Calculated properties

With r2SCAN meta-GGA, we obtain for NiZrSi (I4/mmm, tetragonal) a lattice parameter a of 3.737 Å, a lattice constant c of 12.96 Å, a density of 6.536 g/cm3, an avg. NN distance r_NN of 2.489 Å and a minimum nearest-neighbour distance of 2.360 Å.
Calculations on a (001)-oriented film of Sc2Ti2CBi2 (~15 Å thick, indexed on the ordered crystal's axes, outermost Sc replaced by Hf) with DFT (PBEsol) (remark: doubtful) yield an E_vac − E_F of 3.53 eV.
Calculations on a neutral missing Ce atom (21-fold site) in NiCeB4 (I4/mmm, tetragonal) (pure-element reservoirs, 24-atom supercell) with SevenNet-0 (machine-learned potential) yield an E_form of 4.36 eV.
With HSE06 hybrid DFT, we obtain for the (10-10) Pd6Sb2P surface (P-62m, hexagonal) (film thickness 6.0 Å) an electronic density of states near the Fermi level (within about 0.2 eV) of 0.220 states/eV per atom.